Calculated properties

reaction C6H6* → cyclo[CCHCHCHCHCH]* + H* on Si-terminated tetragonal WSi2(112) precovered with 14.5 Si per nm², periodic surface cell of 1.24 square nanometres; harmonic transition-state theory on rev-vdW-DF2 (remark: this method missed its lab check on clean surfaces' barriers; the search may have missed a lower arrangement of the layer); log10 of the reaction probability per collision from the gas (300 °C) -3.9
the reaction CH3CHCH2* → CH2CHCH2* + H* on Si-terminated PtSi(011) (axes b < a < c) precovered with 12.7 Pt per nm², 1.58 nm² cell; harmonic transition-state theory on RPBE//rev-vdW-DF2 (remark: the layer has a lower arrangement that the search missed; the surface itself rearranges; counts from the reactant's rearranged layer; the layer is metastable); log10 of the reaction probability per collision from the gas (300 °C) -7.3